DFT results

Within PBE0-D3(BJ), gaseous [Lu(NMe2)3]2 is found to have a μ of 0.61 D, a HOMO energy level of -5.47 eV, a calculated ΔE_HOMO-LUMO of 4.73 eV, a zero-point vibrational energy (ZPVE) of 1274.3 kJ/mol, a S° at T = 298 K of 876 J/(mol K) and a strongest IR band position (harmonic) of 2941 cm-1. Within rev-vdW-DF2, cyclo[CCCHCH(O)CHCH] adsorbed on Mo(110) (remark: some starts fell apart, so it may be short-lived) is found to have a Bader net charge Q_ads of -2.13 e, a work function change upon adsorption at one adsorbate per 1.12 nm² of -0.41 eV and a maximum harmonic vibrational wavenumber of the adsorbate of 3039 cm-1. the surface reaction Al(CH3CH(CH2)CH3)2F(ads) → Al(CH3CH(CH2)CH3)F(ads) + CH3CH(CH2)CH3(ads) on Al3Ta(110) with Al termination was studied in harmonic transition-state theory on RPBE//rev-vdW-DF2, where its decadic logarithm of the forward rate coefficient in s⁻¹ at 200 °C equals 9.4, its decadic logarithm of the forward rate coefficient in s⁻¹ at 300 °C equals 10.1, its decadic logarithm of the forward rate coefficient in s⁻¹ at 400 °C equals 10.7, its base-10 logarithm of the per-site reverse rate constant in s⁻¹ at 300 °C and unit coverages equals 8.9 and its log10 of the reaction probability per incident gas molecule at 300 °C equals -5.1. The reaction O-H* + MoOCl4 → O-MoOCl3* + HCl at a full inhibitor layer of butylphosphonic acid (bound by BuPO3H2 + OH* → PC4H10O3* + H2O; 3.4 per nm²) on amorphous SiO2 surface bearing 4.1 OH groups per nm² (1.45 nm² periodic slab model) was studied in rev-vdW-DF2//r2SCAN+rVV10 (remark: not checked against measurements; from a constrained structure, not a true saddle; one patch of a glass that a learned potential made; the slab has a lower form; the true top may be higher), where its TS energy relative to separated reactants equals 2.36 eV, its activation barrier from the adsorbed state equals 3.04 eV and its change in transition-state energy on inhibition, inhibited minus uninhibited, most favourable site on each surface equals 2.64 eV. One Cl2 molecule in phosphosilicate glass with one P to eight Si (modelled as Si32P4O74) (at one cell's bottleneck, in a ring of 8 Si, 1 P and 9 O atoms, centred 2.17 Å from the nearest atom of the undisturbed glass, closest contact Cl to O 2.72 Å) was studied in rev-vdW-DF2 on r2SCAN+rVV10 geometries (remark: not checked against measurements; the glass is a bond-switching model), where its permeation activation energy EP (maximum along the most favorable pathway through the glass, measured from the free gas) equals 1.21 eV and its energy barrier for diffusion along the easiest path through the glass (highest point minus lowest-energy site) equals 1.56 eV. Ni at the symmetric Σ11 (113)[1-10] tilt GB in face-centered cubic Rh (1.19 solutes per nm² of boundary) was studied in PBEsol (remark: the same calculation in r2SCAN missed its lab check), where its lowest segregation energy E_seg,min with respect to the most stable solute site in bulk Rh (negative if bound) equals -0.10 eV. Within HSE06, the carbon–nitrogen complex (CO–NO) in corundum (Al2O3) (charge +1, spin 1, about C1 symmetry, nucleus: Al with 4 O at 1.75 to 2.18 Å, 1 N at 1.90 Å and 1 C at 2.02 Å, 2.02 Å from the atom with the most spin) (remark: the ground state is unsure; the isotropic part lacks core polarization) is found to have a smallest-magnitude principal value of the ²⁷Al hyperfine tensor of -12.8 MHz, an intermediate-magnitude principal value of the ²⁷Al hyperfine tensor of -24.1 MHz and a largest-magnitude principal component of A(²⁷Al) of -25.9 MHz. the gas-phase dissociative ionization e⁻ + In(C5Me5)Me2 → In(C5Me5)Me⁺ + CH3 + 2 e⁻ was studied in B2GP-PLYP-D3(BJ)//ωB97X-D3(BJ) (remark: not checked against measurements), where its Eth (thermochemical, 0 K) equals 7.76 eV. The reaction C2H3O2* + H2O → AcOH + OH* at a full inhibitor layer of acetic acid (bound by AcOH → C2H3O2* + ½ H2; 5.6 per nm²) on pristine TiN(100) (1.78 nm² periodic slab model) was studied in optB88-vdW//r2SCAN+rVV10 (remark: r2SCAN+rVV10 missed its lab check on layers' densities and losses), where its ΔE, separated reactants → adsorbed products equals 0.50 eV, its ΔE_rxn (separated reactants → separated products) equals 1.52 eV and its desorption energy of the gaseous by-product equals 1.02 eV. Within r2SCAN, an H atom (neighbours In at 1.96 Å (which has 5 O), In at 2.01 Å (5 O), In at 2.39 Å (5 O); nearest O at 2.57 and 2.76 Å) at an O vacancy holding two H (charge +2; as one H on metal and a hydroxyl; the missing O was bonded to 4 In; nearest metals In at 2.0 Å, In at 2.1 Å, In at 2.4 Å, In at 2.6 Å and In at 3.5 Å) in amorphous In-Zn oxide (In:Zn = 1:1) (remark: such values missed their lab check, which had only other elements; a learned potential made the glass) is found to have an electric quadrupole coupling constant C_Q of the ²H nucleus of 0.045 MHz and an asymmetry ηQ of the quadrupole coupling tensor of 0.34. Within r2SCAN, the 24 Ga atoms in amorphous 3:2:1 indium-gallium-zinc oxide (pristine, quenched model 2) (remark: not checked against measurements; a learned potential made the glass) is found to have a mean initial-state ΔEB(Ga 1s) for the 16 sites with Ga–O coordination number 4 (zero at the mean of all Ga sites) of 0.06 eV and a mean initial-state ΔEB(Ga 1s) for the 6 sites with Ga–O coordination number 5 (zero at the mean of all Ga sites) of -0.04 eV. Within r2SCAN, an O atom (bonded to 1 In and 2 Ga; 3.16 Å from the defect) at an O vacancy (charge 0; the missing O was bonded to 2 In and 2 Zn; nearest metals In at 1.7 Å, Zn at 1.9 Å, In at 2.1 Å, Zn at 2.1 Å and Ga at 3.4 Å) in low-density amorphous InGaZnO4 (5.24 g/cm³) (remark: such values missed their lab check; a learned potential made the glass) is found to have a ¹⁷O QCC (C_Q) of 4.90 MHz and an asymmetry ηQ of the quadrupole coupling tensor of 0.40. Within r2SCAN, an O atom (bonded to 3 In and 1 Zn; 2.86 Å from the defect) at interstitial H (charge -1; as H on metal; nearest metals Zn at 1.6 Å, In at 1.9 Å, Ga at 2.8 Å, In at 2.9 Å and In at 2.9 Å) in amorphous In-Ga-Zn oxide (In:Ga:Zn = 1:2:1) (remark: such values missed their lab check; a learned potential made the glass; usually not the lowest form at this charge) is found to have a ¹⁷O QCC (C_Q) of -2.94 MHz and an asymmetry ηQ of the quadrupole coupling tensor of 0.54. Within r2SCAN-D4/SMD//B3LYP-D4, aqueous-phase Ge–Si bond scission in the SiGe model cluster GeH2(SiH3)-SiH3 by H2O with the assistance of F⁻ (adduct-free direct pathway, 1 M etchant, 3 added explicit waters) (remark: this method missed its lab check; the change with temperature is unreliable; rough, as its top isn't a saddle; ωB97M-V's barriers for Ge and SiGe are far above those from measured etch rates) is found to have a per-bond log10 TST rate (rate in s⁻¹) for 1 M etchant at T = 80 °C of -14.6. An antimony atom occupying a silicon lattice site (SbSi) in 4H-SiC (Wyckoff 2b site, 4-fold coordinated by C, mean neighbour distance 1.89 Å) was studied in HSE06 (remark: a further charge may be stable; this method missed its lab check), where its highest stable defect charge state equals 1 e and its lowest stable charge state equals 0.00 e. An O atom (bonded to 3 In and 1 Ga at 1.88 to 2.26 Å) in amorphous In-Ga-O with In:Ga = 2:1 (pristine, quenched model 2) was studied in r2SCAN with semicore states (remark: such values missed their lab check; a learned potential made the glass), where its ¹⁷O QCC (C_Q) equals -1.95 MHz. Within HSE06, interstitial H in amorphous Ga-Zn oxide (Ga:Zn = 5:1) (mean over samples) (remark: a learned potential made the glass; not checked against measurements; the RPA puts such levels lower in energy) is found to have a position of the (+1/-1) defect level below the bottom of the conduction band (energetically most favourable site for each charge, hydride centres only at -1) of -0.29 eV and an EC − ε(+1/-1) with each charge state at its lowest-energy site of -0.18 eV. Nitrogen in an interstitial position (N_i) in wurtzite ZnO in P63mc, hexagonal (charge +1, spin 1, about Cs symmetry, nucleus: O with 4 Zn at 1.91 to 1.99 Å, 3.75 Å from the atom with the most spin, mean of 2 alike) was studied in r2SCAN on HSE06 geometries (remark: in a test radical the isotropic part was over 25% off the all-electron value), where its ¹⁷O isotropic hyperfine coupling constant equals -2.45 MHz and its A_dip(¹⁷O) (A∥ = A_iso + 2A_dip) equals -0.79 MHz. Within rev-vdW-DF2//r2SCAN+rVV10, TiCl4 adsorbed on fluorinated anatase TiO2(001), with 4.7 terminal F per nm² (coverage 0.78 per nm², intact) (remark: not checked against measurements; the real surface's reconstruction is left out) is found to have an adsorption energy E_ads (negative = exothermic) of -0.98 eV. Within LAK on r2SCAN geometries, an O atom (bonded to 2 Ga and 2 Zn; 2.71 Å from the defect) at interstitial H (charge -1; as H on metal; nearest metals Zn at 1.6 Å, Ga at 2.2 Å, Ga at 2.4 Å, Ga at 2.9 Å and Ga at 3.0 Å) in amorphous Ga-Zn-O with Ga:Zn = 1:1 (remark: such values missed their lab check; a learned potential made the glass; usually not the lowest form at this charge) is found to have a ¹⁷O QCC (C_Q) of 2.56 MHz. Within ωB97M-V/SMD//B3LYP-D4, the second intermediate in the aqueous cleavage of the Si-Ge bond of SiH(OH)2-GeH3 (a cluster model of SiGe) by water (3 further explicit waters, in pure water, associative path; at this point: with the bond broken and a new group on the center) is found to have a q_IAO(central Si) of 1.68 e and a net atomic charge of the leaving Ge from IAO population analysis of -0.35 e. (Al + P)-doped rutile TiO2 (8-f.u. cell, Ti sites substituted with 1 Al and 1 P) (most stable of the configurations considered, sp. gr. P1, a ≤ b (ideal rutile axes), single domain at 0 K, cell fixed at its stress-free shape and volume) was studied in r2SCAN+rVV10 with PBEsol's Born charges and ε∞ (remark: this method missed its lab check; the cell is polar, so this may be a frozen ferroelectric's response; undoped rutile TiO2 comes out much too soft), where its average static dielectric constant equals 40.4, its static relative permittivity along the a axis equals 32.8, its static εr along b equals 40.3 and its c-axis static dielectric constant equals 48.0. The reaction Si-O + HF → Si-F + H-O of one molecule with one Si-O bond in borosilicate glass (Si30B8O72 model, Si:B = 15:4) (attack on Si bonded to 4 O, cleaving one typical 1.63 Å bond to O that bridges 2 Si at 126°) was studied in r2SCAN+rVV10 (remark: this method missed its lab check on reaction energies; the glass is a bond-switching model), where its reaction free energy ΔG (T = 25 °C, p = 1 bar for each gas) equals 0.72 eV, its reaction free energy ΔG (T = 400 °C, p = 1 bar for each gas) equals 1.28 eV and its reaction free energy ΔG (T = 900 °C, p = 1 bar for each gas) equals 1.99 eV. the tetragonal (P42/nmc) phase of ZrO2 doped with Ba on 3.12% of cation sites, with 1.56% of the O sites vacant for charge compensation (polar-phase (001) in-plane lattice, ε∥ = +1%, this phase in its lowest-energy epitaxial orientation, single quasirandom Zr31BaO63 supercell) was studied in LDA (remark: the same calculation in r2SCAN+rVV10 missed its lab check; the tetragonal cell is distorted, and is tetragonal only on average; linear only in small fields), where its direction-averaged clamped-strain static permittivity equals 46.0, its out-of-plane static dielectric constant (constant strain, c axis in plane) equals 48.0, its lowest principal low-frequency permittivity at constant strain, electronic plus ionic equals 21.7, its intermediate principal value of the clamped static dielectric tensor equals 46.1 and its ε_max^S (static, largest principal value) equals 70.1.